First-principles data

A (10-10) film of Y2Pt4InAl (about 8 Å thick) was studied in HISS, where its density of states N(E) averaged over approximately EF ± 0.2 eV equals 0.380 states/eV per atom. Within r2SCAN+SOC, the (100) Ag3Ti2 surface (P4/nmm, No. 129) (5.0 Å film) (remark: doubtful) is found to have a density of states N(E) averaged over approximately EF ± 0.2 eV of 0.639 states/eV per atom, a maximum spin magnetic moment on a single atom of 1.426 μ_B and a maximum absolute m_orb over all atomic sites of 0.016 μ_B. Within HISS, the (100) Ru3Cr surface (Imm2, No. 44) (8.0 Å film) is found to have a density of states N(E) averaged over approximately EF ± 0.2 eV of 0.654 states/eV per atom. Within DFT (PBEsol), the (010) Al6CuCo5 surface (Cmmm, No. 65) (12.1 Å film) is found to have a density of states N(E) averaged over approximately EF ± 0.2 eV of 0.544 states/eV per atom and a maximum spin magnetic moment on a single atom of 0.000 μ_B.